First-principles data

We ran r2SCAN meta-GGA on the beryllium aluminum vanadium nitride Be<sub>2</sub>AlVN<sub>4</sub> (Pc, #7) and found that its energy of formation is -1.22 eV/atom.
We ran r2SCAN meta-GGA on Li3Ti2B6 (P-6m2) and found that its energy of formation is -0.69 eV/atom.
When Sr<sub>2</sub>AgO<sub>2</sub>Br (R-3m, #166) is calculated with r²SCAN+rVV10, the energy of formation is -2.20 eV/atom.
When MnAs8Te (Pc) is calculated with r2SCAN meta-GGA, the energy of formation is -0.07 eV/atom.
We ran r²SCAN+rVV10 on the potassium lutetium bromide K<sub>3</sub>LuBr<sub>6</sub> (P-31c, #163) and found that its energy of formation is -2.02 eV/atom.
We ran r²SCANh on the calcium bismuth indium oxide Ca<sub>2</sub>BiInO<sub>6</sub> (R-3, #148) and found that its energy of formation is -2.11 eV/atom.
When orthorhombic lanthanum tantalate is calculated with r2SCAN meta-GGA, the energy of formation is -3.52 eV/atom.
We ran r²SCAN+rVV10 on TlTeO<sub>3</sub>F<sub>3</sub> (R3, #146) and found that its energy of formation is -1.44 eV/atom.
When the lithium magnesium phosphide LiMgP (P6<sub>3</sub>mc, #186) is calculated with r2SCAN meta-GGA, the energy of formation is -0.80 eV/atom.
We ran r²SCAN+rVV10 on Na<sub>2</sub>Si(BO<sub>3</sub>)<sub>2</sub> (R-3m, #166) and found that its energy of formation is -2.55 eV/atom.
We ran r²SCAN+rVV10 on wurtzite zinc telluride and found that its energy of formation is -0.53 eV/atom. Experiment gives ZnTe (zincblende (B3), F-43m) a formation enthalpy of -120 kJ/mol, or -0.624 eV/atom (298 K).
We ran r2SCAN meta-GGA on LiGd2RuO6 (P21/c) and found that its energy of formation is -2.68 eV/atom.
We ran DFT (PBE) on the lithium bismuth fluoride LiBiF<sub>4</sub> (I4<sub>1</sub>/a, #88) and found that its energy of formation is -2.62 eV/atom.
When the nickel manganese fluoride Ni<sub>2</sub>Mn<sub>3</sub>F<sub>10</sub> (C2/m, #12) is calculated with r²SCAN+U, the energy of formation is -2.67 eV/atom.
When B2 CoGa (Pm-3m, #221) is calculated with r2SCAN meta-GGA, the energy of formation is -0.19 eV/atom. When it is measured, the formation enthalpy is -0.37 eV/atom (B2).
When the yttrium ruthenium oxide YRuO<sub>3</sub> (Cmcm, #63) is calculated with r2SCAN meta-GGA, the energy of formation is -2.43 eV/atom.